{"compound": "Cs₂BiHgI₆", "space_group": "P2₁/c", "method": "r2SCAN+rVV10", "spin polarization of the current (negative for minority spin) [%]": 0.00, "RMS Fermi velocity vF,rms [10⁵ m/s]": 6.06, "min. plasma freq. over all directions [eV]": 1.99, "bulk resistivity times mean free path, ρ0λ [10⁻¹⁶ Ω m²]": 59.8, "resistivity–mean free path product along the most favorable axis [10⁻¹⁶ Ω m²]": 53.5, "resistivity scaling figure of merit ρ0 × λ (worst axis) [10⁻¹⁶ Ω m²]": 75.5}
{"compound": "Pt5ZnAl2", "space_group": "Cmmm", "method": "r²SCAN", "spin polarization of the current (negative for minority spin) [%]": 0.00, "min. plasma freq. over all directions [eV]": 2.76, "highest Drude plasma frequency along any direction [eV]": 3.58, "bulk resistivity times mean free path, ρ0λ [10⁻¹⁶ Ω m²]": 33.4, "resistivity–mean free path product along the most favorable axis [10⁻¹⁶ Ω m²]": 26.9, "resistivity scaling figure of merit ρ0 × λ (worst axis) [10⁻¹⁶ Ω m²]": 38.3}
{"compound": "Sr₄LaTi₅O₁₅", "space_group": "C2/m", "method": "r2SCAN+rVV10", "spin polarization of the current (negative for minority spin) [%]": 0.00, "RMS Fermi velocity vF,rms [10⁵ m/s]": 3.33, "min. plasma freq. over all directions [eV]": 2.22, "bulk resistivity times mean free path, ρ0λ [10⁻¹⁶ Ω m²]": 33.4, "resistivity–mean free path product along the most favorable axis [10⁻¹⁶ Ω m²]": 32.8, "resistivity scaling figure of merit ρ0 × λ (worst axis) [10⁻¹⁶ Ω m²]": 34.3}
{"compound": "B2 ScCu", "method": "r²SCAN", "spin polarization of the current (negative for minority spin) [%]": 0.00, "min. plasma freq. over all directions [eV]": 5.60, "highest Drude plasma frequency along any direction [eV]": 5.60, "bulk resistivity times mean free path, ρ0λ [10⁻¹⁶ Ω m²]": 9.3, "resistivity–mean free path product along the most favorable axis [10⁻¹⁶ Ω m²]": 9.3, "resistivity scaling figure of merit ρ0 × λ (worst axis) [10⁻¹⁶ Ω m²]": 9.3}
{"compound": "Nb₂PdSe₆", "space_group": "C2/m", "method": "r2SCAN+rVV10", "spin polarization of the current (negative for minority spin) [%]": 0.00, "RMS Fermi velocity vF,rms [10⁵ m/s]": 4.05, "min. plasma freq. over all directions [eV]": 0.44, "bulk resistivity times mean free path, ρ0λ [10⁻¹⁶ Ω m²]": 64.1, "resistivity–mean free path product along the most favorable axis [10⁻¹⁶ Ω m²]": 26.7, "resistivity scaling figure of merit ρ0 × λ (worst axis) [10⁻¹⁶ Ω m²]": 804.0}
{"compound": "CrPd₄", "space_group": "I4/m", "method": "r²SCAN", "spin polarization of the current (negative for minority spin) [%]": 0.00, "min. plasma freq. over all directions [eV]": 3.93, "highest Drude plasma frequency along any direction [eV]": 4.18, "bulk resistivity times mean free path, ρ0λ [10⁻¹⁶ Ω m²]": 10.9, "resistivity–mean free path product along the most favorable axis [10⁻¹⁶ Ω m²]": 9.3, "resistivity scaling figure of merit ρ0 × λ (worst axis) [10⁻¹⁶ Ω m²]": 11.9}
{"compound": "Zr₂Ir₂In", "space_group": "P4/mbm", "method": "r²SCAN", "spin polarization of the current (negative for minority spin) [%]": 0.00, "min. plasma freq. over all directions [eV]": 4.11, "highest Drude plasma frequency along any direction [eV]": 4.33, "bulk resistivity times mean free path, ρ0λ [10⁻¹⁶ Ω m²]": 14.8, "resistivity–mean free path product along the most favorable axis [10⁻¹⁶ Ω m²]": 13.5, "resistivity scaling figure of merit ρ0 × λ (worst axis) [10⁻¹⁶ Ω m²]": 18.6}
{"compound": "gamma-TiAl", "space_group": "P4/mmm", "method": "r²SCAN", "spin polarization of the current (negative for minority spin) [%]": 0.00, "min. plasma freq. over all directions [eV]": 3.68, "highest Drude plasma frequency along any direction [eV]": 4.50, "bulk resistivity times mean free path, ρ0λ [10⁻¹⁶ Ω m²]": 11.1, "resistivity–mean free path product along the most favorable axis [10⁻¹⁶ Ω m²]": 10.1, "resistivity scaling figure of merit ρ0 × λ (worst axis) [10⁻¹⁶ Ω m²]": 13.8}